Compound	Symmetry	Method	Remark	ΔHf [eV per atom]
W₂V₂C₃	C2/m, #12	RPA@r2SCAN	-	-0.28
Sc2TiN3	Cmcm	HSE06 hybrid DFT	doubtful: it includes the strain energy of another functional's geometry	-1.98
Rh₆CrY	P4/mmm, #123	HSE06 hybrid DFT	doubtful: it includes the strain energy of another functional's geometry	-0.22
TiPt	R3̄m, #166	HSE06 hybrid DFT	doubtful: it includes the strain energy of another functional's geometry	-0.63
TiSc₂C₃	P3̄m1, #164	r2SCAN meta-GGA	-	-0.56
Ni₃HfSi₄	Pm, #6	MS2	doubtful: it includes the strain energy of another functional's geometry	-0.30
hexagonal Ni₃N	-	RPA@r2SCAN	doubtful: it includes the strain energy of another functional's geometry	0.11
AlAuTi₂	I4/mmm, #139	r2SCAN meta-GGA	-	-0.48
Ga₂B₂N₃As	P3m1, #156	rev-vdW-DF2	-	-0.25
Zn₂CdMgO₄	Pm, #6	WC	doubtful: it includes the strain energy of another functional's geometry	-1.63
Mn2FeGe	P4/mmm	DFT (PBEsol)	-	-0.13
Bi₅SiS₅	C2/m, #12	WC	doubtful: it includes the strain energy of another functional's geometry	-0.19
Li₇Pt	Fm3̄m, #225	SevenNet-l3i5 (machine-learned potential)	-	-0.16
Ni₂GdGe₂	I4/mmm, #139	r2SCAN meta-GGA	doubtful: it includes the strain energy of another functional's geometry	-0.70
Zr4AlN5	R-3m	SOGGA	doubtful: it includes the strain energy of another functional's geometry	-1.75
AuGa₃Ag₁₂	Fmm2, #42	PET-MAD-S 1.6 (machine-learned potential)	-	0.00